DFT results

| Compound | Space group | Case | Functional | Remark | Result | measured |
|---|---|---|---|---|---|---|
| Ta-W-Cr compound TaWCr₂ | P4/mmm | Hf-for-Ta substitution (HfTa), 25% Hf | HSE06 | - | density of states within about 0.4 eV of the Fermi level 0.595 states/eV per atom | - |
| Mg₂Zn₃S₄Se | Imm2 | neutral missing Zn atom (VZn) (site 1 of 3), 30-atom cell | r2SCAN | - | mean outward shift of the defect site's first shell of neighbours -0.003 Å; largest shift of a host atom 0.082 Å | - |
| monoclinic ZnAs₂ | - | Mn-for-Zn substitution (MnZn) (site 1 of 2), 1 in 8 | r²SCAN+rVV10 | - | net spin moment of the cell 4.989 μB; largest spin moment on one atom 4.189 μB | - |
| Mo₅Cr₃N₈ (molybdenum chromium nitride) | Pmm2 | neutral missing Mo atom (VMo) (site 4 of 4), 32-atom cell, from the pure elements | PET-OMat-S (machine-learned potential) | - | formation energy 0.35 eV | - |
| Cd₃HgS₂Te₂ | P3m1 | - | HSE06 | - | electron effective mass 0.10 electron masses | - |
| Ag₃PSe₄ | Pmn2₁ | Te-for-P substitution (TeP), 1 in 4 | HSE06 | - | calculated widest gap near the Fermi level 1.356 eV; calculated gap between filled and empty levels 0.000 eV | - |
| BaCuSi | P-6m2 | (11-20) surface, 12.3 Å film | LDA | - | work function 3.14 eV | - |
| SnCl₂ (tin chloride) | C2/m | 2D slab, 1 layer | HSE12 | - | calculated band gap 3.43 eV | bulk SnCl2 (Pnma): band gap 3.9 eV |
| CuHfP₂ (copper hafnium phosphide) | P4/nmm | (101)-oriented surface, 9.9 Å film | WC | - | work function 4.95 eV | - |
| Ba-Ag compound Ba₅Ag₃ | Fmmm | Mg-for-Ag substitution (MgAg) (10-fold site), 1 in 12 | HSE06 | - | density of states within about 0.4 eV of the Fermi level 0.828 states/eV per atom | - |
| Ba-Ir-Pd-In compound BaIrPdIn₂ | Cmme | Zn-for-In substitution (ZnIn) (5-fold site), 1 in 12 | PBEsol | - | substitution energy 0.08 eV | - |
| ZrPdAs (zirconium palladium arsenide) | P31m | Al-for-As substitution (AlAs) (next to 3 Pd and 6 Zr), 1 in 9 | BLYP | doubtful: the average over energy may be far from the value at the Fermi level itself, and can even change the other way | density of states within about 0.4 eV of the Fermi level 0.588 states/eV per atom | - |
| CsPb2F5 | I4/mmm | S substituting for F (4-fold site), 1 in 20 | PBEsol | - | calculated widest gap near the Fermi level 2.250 eV; calculated gap between filled and empty levels 0.000 eV | - |
| GdPtSi (gadolinium platinum silicide) | I4₁md | (110)-oriented surface, 4.3 Å film | HISS | doubtful: it includes the strain energy of another functional's geometry | surface energy 1.87 J/m² | - |
| PdZrWSe₆ (palladium zirconium tungsten selenide) | - | neutral missing Se atom (VSe) (site 2 of 6) in a sheet, 27-atom cell | PBEsol | doubtful | work function 5.09 eV | - |
| YFeF₆ (yttrium iron fluoride) | Fm3̄m | (001)-oriented surface, 12.3 Å film | PBEsol | - | magnetic moment 0.62 μB per atom | - |
| WNbS₄ (tungsten niobium sulfide) | P6̄m2 | Fe-for-Nb substitution (FeNb), 1 in 4 | PBEsol | doubtful: it includes the strain energy of another functional's geometry | substitution energy 1.55 eV | - |
| 1T-HfTe2 | P-3m1 | Pd substituting for Hf, 1 in 9 | HSE06 | - | density of states within about 0.4 eV of the Fermi level 0.212 states/eV per atom | - |
| Ge₃SiC | C2/m | N-for-C substitution (NC), 1 in 6 | PET-OMAD-S (machine-learned potential) | - | substitution energy -0.75 eV | - |
| Fe-Pt-Pd-Cu compound FePtPdCu | I4̄m2 | Co-for-Pd substitution (CoPd), 1 in 8 | r2SCAN | - | substitution energy 0.48 eV | - |
| ordered Cd₀.₂₅Hg₀.₇₅Te | Pmn2₁ | Al-for-Hg substitution (AlHg) (site 2 of 2), 1 in 12 | HSE06 | - | calculated widest gap near the Fermi level 0.431 eV; calculated gap between filled and empty levels 0.000 eV | - |
| Ni₂AlSi₃ (nickel aluminum silicide) | C222₁ | - | r2SCAN | - | volume 12.9 Å³ per atom | - |
| Ba₄Mo₂SO₇ | C2/m | - | HSE06 | doubtful: a missing or small moment may come from starting with too little spin, or none | calculated band gap 0.00 eV | - |
| PrCrO₄ (praseodymium chromium oxide) | I4₁/amd | (100)-oriented surface, 10.8 Å film | PBEsol+DMFT | - | largest lasting moment of a d shell in the paramagnet 1.748 μB; largest instantaneous moment of a d shell 2.205 μB | - |